1. HfZrNbN3 (P-6m2), Ti substituting for Hf, 1 in 8: r2SCAN+SOC (remark: doubtful: it includes the strain energy of another functional's geometry) substitution energy E_sub 0.10 eV
2. Nb4MoSi3 (C2/c), chromium at the molybdenum position (Cr_Mo), 1 in every 4 substituted: HSE (remark: doubtful: it includes the strain energy of another functional's geometry) substitution energy E_sub 1.29 eV
3. Zr2PdGe2 (C2/m), tin at the germanium position (Sn_Ge) (next to 1 Ge, 3 Pd and 5 Zr), 1 in every 12 substituted: vdW-DF-C09 (remark: doubtful: it includes the strain energy of another functional's geometry) substitution energy E_sub 0.97 eV
4. Nb3Ir (Pm-3n), vanadium at the iridium position, 1 in every 8 substituted: optB88-vdW (remark: doubtful: it includes the strain energy of another functional's geometry) substitution energy E_sub 1.57 eV
5. TaRu2In (P4/mmm), lead at the indium position (Pb_In), 1 in every 8 substituted: r2SCAN+rVV10 substitution energy E_sub 1.83 eV
6. LaAsO4 (I41/a), germanium at the arsenic position (Ge_As), 1 in every 4 substituted: GGA-PBEsol substitution energy E_sub 1.15 eV
7. Co2Al5 (P63/mmc), cadmium at the aluminum position (Cd_Al) (next to 10 Al and 3 Co), 1 in every 20 substituted: vdW-DF-cx (remark: doubtful: it includes the strain energy of another functional's geometry) substitution energy E_sub 1.10 eV
8. AgInTe2 (I-42d), Gd substituting for Ag, 1 in 8: r²SCAN (remark: doubtful) substitution energy E_sub -0.77 eV
9. Zr2Rh2Ag (P4/mbm), hafnium at the zirconium position (Hf_Zr), 1 in every 12 substituted: r²SCAN substitution energy E_sub -0.04 eV
10. RhNbSe2Te2 (Pm), sulfur at the selenium position (S_Se) (next to 2 Nb and 1 Rh), 1 in every 8 substituted: PET-OMat-S (machine-learned potential) (remark: doubtful: it includes the strain energy of another functional's geometry) substitution energy E_sub -0.19 eV
11. InTe (Fm-3m), Au substituting for In, 1 in 16: vdW-DF-C09 (remark: doubtful: it includes the strain energy of another functional's geometry) substitution energy E_sub 0.77 eV
12. NbNi9Si2 (P4/mmm), Sb substituting for Si, 1 in 8: r2SCAN+SOC (remark: doubtful: it includes the strain energy of another functional's geometry) substitution energy E_sub 1.65 eV
13. NiAs-type TiSe, palladium at the titanium position (Pd_Ti), 1 in every 18 substituted: PET-OMat-S (machine-learned potential) substitution energy E_sub 1.43 eV
14. MgCu2GeTe4 (I-42m), lead at the copper position (Pb_Cu), 1 in every 10 substituted: AM05 (remark: doubtful: it includes the strain energy of another functional's geometry) substitution energy E_sub 0.67 eV
15. MgTiPt6 (P4/mmm), niobium at the titanium position (Nb_Ti), 1 in every 4 substituted: r2SCAN+SOC substitution energy E_sub 0.69 eV
16. Ag3CuF8 (R-3m), Au substituting for Cu, 1 in 4: r2SCAN+rVV10 substitution energy E_sub 2.93 eV
17. SiC (C2), Ga substituting for Si (site 2 of 3), 1 in 15: MACE-MPA-0 (machine-learned potential) (remark: doubtful: it relaxed to a cell whose proportions differ from the given one's by over 8%) substitution energy E_sub 0.29 eV
18. stannite-type Cu2HgSnTe4, molybdenum at the copper position (Mo_Cu), 1 in every 8 substituted: HSE (remark: doubtful) substitution energy E_sub 2.95 eV
19. Ba2HfOS3 (Immm), phosphorus at the sulfur position (P_S) (next to 1 Hf), 1 in every 15 substituted: r2SCAN+rVV10 (remark: doubtful: it includes the strain energy of another functional's geometry) substitution energy E_sub 3.25 eV
20. MgTiCu4In2 (P4/mmm), vanadium at the titanium position, 1 in every 4 substituted: AM05 (remark: doubtful: it includes the strain energy of another functional's geometry) substitution energy E_sub 1.24 eV
21. BaIrNiSi2 (I-4m2), silver at the iridium position (Ag_Ir), 1 in every 5 substituted: vdW-DF (remark: doubtful: it includes the strain energy of another functional's geometry) substitution energy E_sub 1.95 eV
22. eta2-AlCu, bismuth-on-aluminum substitution (next to 5 Al and 6 Cu), on 1 of 15 sublattice sites: r2SCAN+SOC (remark: doubtful: it includes the strain energy of another functional's geometry) substitution energy E_sub 2.35 eV
23. ScRhGe (Pnma), yttrium at the scandium position (Y_Sc), 1 in every 8 substituted: r²SCAN substitution energy E_sub 0.15 eV
24. D019 Ni3In, antimony at the indium position (Sb_In), 1 in every 6 substituted: r²SCAN substitution energy E_sub -0.28 eV